Computed values

Formula  System  Theory  Remark  ⁶⁷Zn quadrupole coupling constant (C_Q) [MHz]
InGaZnO4 in the amorphous phase  Zn atom (bonded to 4 O and 1 H; to 5 O without the defect; 1.70 Å from the defect) at interstitial H (charge -1; as H on metal; nearest metals Ga at 1.7 Å, Zn at 1.7 Å, Zn at 2.8 Å, Ga at 3.1 Å and Zn at 3.2 Å)  LAK on r2SCAN geometries  such values missed their lab check; a learned potential made the glass; usually not the lowest form at this charge  -20.6
amorphous In-Ga-Zn oxide (In:Ga:Zn = 2:1:2)  Zn atom (bonded to 4 O; 3.96 Å from the defect) at an O vacancy holding two H (charge 0; as two H on metals; the missing O was bonded to 1 In, 1 Ga and 2 Zn; nearest metals Zn at 2.0 Å, Zn at 2.0 Å, Ga at 2.5 Å, In at 2.8 Å and Zn at 3.1 Å)  LAK on r2SCAN geometries  such values missed their lab check; a learned potential made the glass; includes a lasting rearrangement of the glass  -22.2